First-principles data

Q: What does PET-OMat-S (machine-learned potential) give for Ga₃GePd₂Y₃ (No. 189) (remark: without LO-TO splitting)?
A: The highest zone-center phonon frequency is 185 cm-1.

Q: What does BEEF-vdW give for Zn2InAl2 (I4/mmm)?
A: The volume is 19 Å³/atom.

Task: estimate the PBEsol result for a (100) film of HfCuSi2 (about 7 Å thick, with Ag for the outermost Cu).
Answer: mean distance to the nearest neighbour 2.555 Å, height between the outermost atoms 6.077 Å and distance from a replaced site to the nearest atom of the rest of the film 2.573 Å

Q: What does r2SCAN give for a (100)-oriented Au₄In₂SbSn surface (No. 139) (14.0 Å thick)?
A: The mean distance to the nearest neighbour is 2.797 Å, the distance between the film's outermost nuclei is 11.42 Å and the shortest distance between two atoms is 2.731 Å.

Q: What does PBEsol give for a neutral vacancy on the C sublattice (V_C) (site 2 of 3) in Al₂C₃Nb₂Ti₃ (No. 160) (40-atom supercell)?
A: The density of states within about 0.4 eV of the Fermi level is 0.418 states/eV per atom.

Q: What does r2SCAN give for substitutional Fe on the W site (Fe_W) in scheelite-type BaO₄W (1 of 4 replaced)?
A: The lattice constant a is 5.577 Å, the lattice constant c is 12.80 Å, the mean distance from the doped site to its 4 nearest neighbours is 1.644 Å and the change in volume per atom is -1.448 %.

Q: What does r²SCAN+rVV10 give for a (010)-oriented double perovskite O₆SbScSr₂ surface (No. 14) (5.7 Å thick)?
A: The ionization energy is 5.2 eV.

Q: What does HSE06 give for CdS₇Zn₆ (No. 5)?
A: The calculated widest gap near the Fermi level is 3.053 eV and the calculated gap between filled and empty levels is 3.053 eV.